First-principles data

compound  theory  remark  result
a-HfSiO₄ covered by crystalline NbTaN₂, interfacial oxygen 2 nm⁻²  r2SCAN  a learned potential made the glass; this method failed its lab check  effective work function 4.243 eV
BePd on AlN(0001)  r²SCAN with HSE06 band edges  this method failed its lab check  electron barrier 3.10 eV; hole barrier 2.51 eV
a-Y₀.₆Ho₀.₄O₁.₅–4H-SiC interface  r²SCAN with hybrid band edges  a learned potential made the glass; 4f levels left out  hole barrier 2.589 eV
Ba₂TiO₄(10-1) covered by rhombohedral GeTe(11-20)  r²SCAN+rVV10  -  work of separation 0.85 J/m²; shortest distance across 1.87 Å; interface dipole 2.08 eV
Pm-3m Sc3InN(111) on R3m Sb2TeSe2(0001)  r²SCAN+rVV10  -  shortest distance across 2.67 Å
Sb₂Te₂Se(0001) covered by KAlF₄(001)  r²SCAN+rVV10  -  work of separation 0.15 J/m²; shortest distance across 3.64 Å; interface dipole -0.27 eV
MgGeAs₂(101) on top of AgAlSe₂(101), lattice match 3  HSE06  this method missed its lab check  valence offset (film less substrate) 0.52 eV; conduction offset (film less substrate) -0.26 eV
Pd(100)/hexagonal Si₃N₄(10-10) stack  r²SCAN+rVV10 with HSE06 band edges  this method failed a lab check: a barrier's change between two metals on one substrate  electron barrier 4.17 eV; hole barrier 1.62 eV
a-HfO₂ covered by Pt₃Be  r²SCAN with HSE06 band edges  a learned potential made the glass; doubtful  hole barrier 3.06 eV
Ru(0001) covered by trigonal La₂O₃(0001)  r²SCAN+rVV10  an idealized interface; this method failed its lab check  inverse interface capacitance with relaxed ions 0.7 m²/F; added equivalent oxide thickness with relaxed ions 0.3 Å
Mo₃Si/Si(001) stack, with Sn segregation  r²SCAN with HSE06 band edges  this method failed its lab check  electron barrier 0.48 eV; hole barrier 0.64 eV
Rb₂HgO₂(001) covered by HfSiS(001)  r²SCAN+rVV10  this method failed a lab check: work of separation  work of separation 0.29 J/m²
Au(001) on Zr-ended ZrB2(0001) (aluminium diboride structure)  r²SCAN+rVV10  -  work of separation 4.32 J/m²; work of adhesion (at most twice the metal's surface energy) 2.79 J/m²; contact angle 0 degrees; spacing 2.33 Å
Ir(001) on C(111) (diamond structure)  r²SCAN+rVV10  this method failed its lab check  work of separation 2.99 J/m²; work of adhesion (at most twice the metal's surface energy) 2.99 J/m²; contact angle 99 degrees
P63/mmc Ti3Al(10-10) on I41/amd ZrSiO4(110)  r²SCAN+rVV10 with HSE06 band edges  this method failed a lab check: a barrier's change between two metals on one substrate  electron barrier 1.47 eV; hole barrier 5.02 eV
P63/mmc MoTe2(0001) on Pnma LaYO3(110)  r²SCAN+rVV10  -  work of separation 0.34 J/m²; shortest distance across 3.36 Å; interface dipole 0.73 eV